Computed values

PBEsol ΔSCF on r2SCAN+rVV10 geometries run on α-cristobalite SiO2(101) with 4.9 single silanols per nm², Cl atom (in AlClHO; bonded to Al) of the adsorbed product of the step O-AlCl2* + H2O → O-AlCl(OH)* + HCl (earlier: AlCl3 monomer binds at O-H and loses Cl as HCl), coverage 0.61 per nm² (remark: not checked against measurements; the product may have lower forms) finished: core-level Cl 2p3/2 binding-energy shift (relative to Cl bonded to Al in gaseous AlCl3) = -1.29 eV
r2SCAN ΔSCF on r2SCAN+rVV10 geometries run on bare (0001) surface of α-Al₂O₃, Cl atom (in Cl5Si2; bonded to Si, and to Al of the surface; Cl-Si 2.20 Å, Cl-surface Al 2.51 Å; one of 2 alike) of reacted Si2Cl6 (split into Cl5Si2 (on Al and O) and Cl (on Al)), adsorption density 0.73 nm⁻² (remark: not checked against measurements; other products may be lower) finished: core-level Cl 2p3/2 binding-energy shift (relative to Cl bonded to Si in gaseous Si2Cl6) = -2.11 eV, initial-state part of the Cl 2p3/2 shift (relative to Cl bonded to Si in gaseous Si2Cl6) = -0.92 eV, final-state (screening) part of the Cl 2p3/2 shift (relative to Cl bonded to Si in gaseous Si2Cl6) = -1.19 eV